Computed values

When Ru(CH2CHCHCH)(PhEt) adsorbed on Ru(10-11) (PhEt: ethylbenzene) is calculated with rev-vdW-DF2, the net Bader charge on the adsorbate is -0.79 e, the work function change on adsorption (one adsorbate per 1.59 nm²) is -1.11 eV and the highest harmonic wavenumber of the adsorbate is 3054 cm-1.
We ran r2SCAN+rVV10 on NF3 on amorphous SiO2 with 4.1 Si-CH3 groups/nm² (molecular adsorption, coverage 0.69 nm⁻²) (remark: one small patch, and a learned potential made the glass; at best metastable, as a reacted form is lower in r2SCAN+rVV10) and found that its net Bader charge on the adsorbate is -0.02 e and its vacuum level shift on adsorption is 0.01 eV.
We ran rev-vdW-DF2 on Mo((CH3)3CN)(N(CH3)2) adsorbed on Mo(110) and found that its net Bader charge on the adsorbate is -0.98 e, its work function change on adsorption (one adsorbate per 1.12 nm²) is -1.34 eV and its highest harmonic wavenumber of the adsorbate is 2996 cm-1.